| Formula | Symmetry | Method | Result |
|---|---|---|---|
| LaMg2MnGaP4 | P2_1/c | r2SCAN+rVV10 | volume per atom 22.9 Å³ per atom |
| V6CoNi | Pm-3 | r2SCAN meta-GGA | shear modulus G 110 GPa; E 283 GPa |
| YMnB | Cmcm | r2SCAN+rVV10 | volume per atom 17.0 Å³ per atom |
| CsRb2AuPb3Sn(001) slab | Pmn2_1 | r2SCAN+rVV10 | surface energy γ 0.34 J/m^2 |